r2SCAN meta-GGA predicts that MnPt2 (No. 71) (remark: not the ground state) has a crystal density of 16.34 g cm⁻³, a ⟨d_NN⟩ of 2.719 Å, an a-axis lattice constant of 2.790 Å, a lattice parameter b of 3.744 Å, a lattice parameter c of 8.661 Å and an average Mn-site bond length (12 nearest neighbors) of 2.767 Å.
HSE06 hybrid DFT gives Zr3O (R-3c) a D(E) averaged from about 0.2 eV below to about 0.2 eV above E_F of 0.256 states/eV per atom.